## Sn8MgCa2 (P4/mmm, No. 123)
r2SCAN results
total DOS at the Fermi energy calculated with SOC: 0.42 per eV per atom

## Ni4CaSb12 (Im-3, No. 204)
r2SCAN results
total DOS at the Fermi energy calculated with SOC: 0.66 per eV per atom